Simulation summary

Calculations on C15H10ClNO4S [P-1] with r²SCAN+rVV10 yield a mean C Bader volume of 10.3 Å3, a mean H Bader volume of 5.4 Å3, a mean O Bader volume of 17.4 Å3, a mean N Bader volume of 12.6 Å3, a mean S Bader volume of 5.5 Å3 and a mean Cl Bader volume of 28.6 Å3.
Calculations on Th$_{2}$PtP$_{2}$ [P6$_{3}$/mmc] with r²SCAN yield a mean Th Bader volume of 22.1 Å3, a mean Pt Bader volume of 21.4 Å3 and a mean P Bader volume of 22.7 Å3.
Calculations on LiNb$_{3}$Cl$_{8}$ [Cmce] with r²SCAN yield a mean Li Bader volume of 3.7 Å3, a mean Nb Bader volume of 13.8 Å3 and a mean Cl Bader volume of 29.6 Å3.
With r²SCAN, we obtain for cubic VN a mean V Bader volume of 7.5 Å3 and a mean N Bader volume of 10.3 Å3.
Calculations on ScRhAu$_{4}$ [C2/m] with r²SCAN yield a mean Sc Bader volume of 10.0 Å3, a mean Rh Bader volume of 16.8 Å3 and a mean Au Bader volume of 18.8 Å3.
With r²SCAN+U, we obtain for Na3Y2MoO6 [C2/m] a mean Na Bader volume of 8.2 Å3, a mean Y Bader volume of 12.2 Å3, a mean Mo Bader volume of 13.2 Å3 and a mean O Bader volume of 15.7 Å3.
Calculations on BaWF$_{6}$ [C2/m] with r²SCAN+U yield a mean Ba Bader volume of 23.3 Å3, a mean W Bader volume of 11.6 Å3 and a mean F Bader volume of 14.3 Å3.
Calculations on ZnAl$_{2}$Se$_{4}$ [I$\bar{4}$2m] with r²SCAN yield a mean Zn Bader volume of 14.6 Å3, a mean Al Bader volume of 6.4 Å3 and a mean Se Bader volume of 35.2 Å3.
Calculations on C14H18N2OS [P-1] with r²SCAN+rVV10 yield a mean C Bader volume of 9.8 Å3, a mean H Bader volume of 6.6 Å3, a mean O Bader volume of 13.3 Å3, a mean N Bader volume of 12.3 Å3 and a mean S Bader volume of 31.8 Å3.
Calculations on IrPdCuSn [F-43m] with r²SCAN yield a mean Ir Bader volume of 19.3 Å3, a mean Pd Bader volume of 15.9 Å3, a mean Cu Bader volume of 11.1 Å3 and a mean Sn Bader volume of 14.3 Å3.
With r²SCAN, we obtain for Li$_{2}$V(AsO$_{4}$)(CO$_{3}$) [P2$_{1}$/m] a mean Li Bader volume of 3.6 Å3, a mean V Bader volume of 8.1 Å3, a mean C Bader volume of 3.5 Å3, a mean As Bader volume of 7.5 Å3 and a mean O Bader volume of 16.0 Å3.
With r²SCAN+rVV10, we obtain for Ba$_{6}$PSe$_{2}$Cl$_{3}$ [C2/m] a mean Ba Bader volume of 29.7 Å3, a mean P Bader volume of 41.8 Å3, a mean Se Bader volume of 41.4 Å3 and a mean Cl Bader volume of 33.8 Å3.
With r²SCAN, we obtain for AgAu$_{3}$Zn$_{8}$ [Fmmm] a mean Ag Bader volume of 19.2 Å3, a mean Au Bader volume of 22.3 Å3 and a mean Zn Bader volume of 14.1 Å3.
With r²SCAN+rVV10, we obtain for KDySiSe4 [P21] a mean K Bader volume of 22.0 Å3, a mean Dy Bader volume of 16.7 Å3, a mean Si Bader volume of 7.7 Å3 and a mean Se Bader volume of 36.1 Å3.
Calculations on La$_{4}$SnCSb [Cmcm] with r²SCAN yield a mean La Bader volume of 25.5 Å3, a mean Sn Bader volume of 50.0 Å3, a mean C Bader volume of 17.8 Å3 and a mean Sb Bader volume of 49.2 Å3.
Calculations on AmOS [Cmce] with r²SCAN yield a mean Am Bader volume of 18.2 Å3, a mean O Bader volume of 13.3 Å3 and a mean S Bader volume of 21.8 Å3.
With r²SCAN+U, we obtain for Na₄CuTeO₆ [C2/c] a mean Na Bader volume of 7.9 Å3, a mean Cu Bader volume of 11.3 Å3, a mean Te Bader volume of 8.8 Å3 and a mean O Bader volume of 14.9 Å3.
With r²SCAN+rVV10, we obtain for SbPS$_{4}$ [P$\bar{1}$] a mean Sb Bader volume of 22.2 Å3, a mean P Bader volume of 10.0 Å3 and a mean S Bader volume of 30.1 Å3.
With r²SCAN, we obtain for Pd$_{2}$InSb [P2$_{1}$/c] a mean Pd Bader volume of 19.1 Å3, a mean In Bader volume of 18.7 Å3 and a mean Sb Bader volume of 21.2 Å3.
With r²SCAN, we obtain for Pb$_{6}$CdTeO$_{10}$ [C222$_{1}$] a mean Pb Bader volume of 23.6 Å3, a mean Cd Bader volume of 15.7 Å3, a mean Te Bader volume of 8.8 Å3 and a mean O Bader volume of 14.0 Å3.
With r²SCAN, we obtain for Y$_{2}$Zn$_{3}$Al [Fmmm] a mean Y Bader volume of 16.6 Å3, a mean Zn Bader volume of 22.9 Å3 and a mean Al Bader volume of 20.2 Å3.
With r²SCAN+U+rVV10, we obtain for RbCdFeCl5 [C2/c] a mean Rb Bader volume of 27.6 Å3, a mean Cd Bader volume of 16.1 Å3, a mean Fe Bader volume of 13.8 Å3 and a mean Cl Bader volume of 32.8 Å3.
With r²SCAN, we obtain for LaZrTaIr$_{2}$ [I$\bar{4}$m2] a mean La Bader volume of 22.5 Å3, a mean Zr Bader volume of 14.2 Å3, a mean Ta Bader volume of 16.9 Å3 and a mean Ir Bader volume of 28.0 Å3.
Calculations on C$_{12}$H$_{13}$N$_{3}$O$_{4}$S [P$\bar{1}$] with r²SCAN+rVV10 yield a mean C Bader volume of 8.7 Å3, a mean H Bader volume of 5.8 Å3, a mean O Bader volume of 15.9 Å3, a mean N Bader volume of 10.4 Å3 and a mean S Bader volume of 31.9 Å3.